VHfTaTe6 (R3); SevenNet-l3i5 (machine-learned potential) (remark: doubtful: it includes the strain energy of another functional's geometry); heat of formation -0.49 eV per atom
Al3As4In3P2 (P3m1, #156); r2SCAN+D3(BJ) (remark: doubtful: it includes the strain energy of another functional's geometry); heat of formation -0.47 eV per atom
TaV4Mo (Cmmm); HSE06 hybrid DFT; heat of formation -0.05 eV per atom
Fe6Mn (C2/m, #12); HSE06 hybrid DFT (remark: not the ground state; doubtful: it includes the strain energy of another functional's geometry); heat of formation 0.63 eV per atom
HfO6Y2Zn (C2/m, #12); SevenNet-l3i5+D3(BJ) (machine-learned potential); heat of formation -3.10 eV per atom
Sr2RuBiO6 (Fm-3m); GGA-PBEsol; heat of formation -1.84 eV per atom
ordered Mg0.5Zn0.5PbTe2 (P3m1, #156); r2SCAN meta-GGA; heat of formation -0.51 eV per atom
AlCr4 (I4/m, #87); GGA-PBEsol; heat of formation -0.06 eV per atom
In6N2P3Sb (Pm, #6); GGA-PBEsol; heat of formation 0.03 eV per atom
Cu3In2Sb (P4/mmm, #123); DFT-LDA; heat of formation 0.27 eV per atom
IrNi2Si4 (R-3m, #166); MACE-MPA-0 (machine-learned potential); heat of formation -0.43 eV per atom
Lu2O7TaY (Cmcm, #63); SevenNet-0 (machine-learned potential); heat of formation -3.49 eV per atom
C2Ge3Pb (P3m1, #156); SG4; heat of formation 0.83 eV per atom
C4Ti2WZr (C2/m, #12); SevenNet-l3i5 (machine-learned potential); heat of formation -0.66 eV per atom
Ba6O15Pd5 (R32, #155); GGA-PBEsol; heat of formation -1.63 eV per atom
CdSr2MnO5 (Immm); vdW-DF2 (remark: not the ground state); heat of formation -2.28 eV per atom
O6PdY2Zn (R-3, #148); WC; heat of formation -2.20 eV per atom
Pb6Si3C (R3m); PET-MAD-S 1.6 (machine-learned potential); heat of formation 0.69 eV per atom
ordered Na0.5Li0.5SnCl3 (R3, #146); MACE-MPA-0 (machine-learned potential); heat of formation -1.45 eV per atom
HgInGa4Te8 (P-42m); BEEF-vdW; heat of formation -0.27 eV per atom
F6ReSn (R-3, #148); GGA-PBEsol; heat of formation -2.08 eV per atom
SiTaV (P-62m, #189); GGA-PBEsol; heat of formation -0.59 eV per atom
AgNi4Sn (F-43m); GGA-PBEsol; heat of formation 0.01 eV per atom
La2Pt3Sn4Zn (P-4m2, #115); GGA-PBEsol; heat of formation -0.84 eV per atom
Co3In3Ni2Pd4 (P3m1, #156); PET-OMat-S (machine-learned potential); heat of formation -0.07 eV per atom
Hg5S3Se2SnTe (Cm, #8); WC (remark: doubtful: it includes the strain energy of another functional's geometry); heat of formation -0.26 eV per atom
Ba2CdF2Se2 (P-4m2, #115); MS0; heat of formation -2.54 eV per atom
O6Sb2Sn (C2/c, #15); MS2 (remark: doubtful: it includes the strain energy of another functional's geometry); heat of formation -1.52 eV per atom
Au2Ba3P4Zn2 (P-3m1, #164); GGA-PBEsol; heat of formation -0.78 eV per atom
Fe2CoPt2Ni3 (Pmmm); r2SCAN meta-GGA (remark: doubtful: it includes the strain energy of another functional's geometry); heat of formation -0.23 eV per atom
VSnO2 (R-3m); GGA-PBEsol; heat of formation -1.69 eV per atom
GaLiSTe (P3m1, #156); r2SCAN+D3(BJ); heat of formation -0.48 eV per atom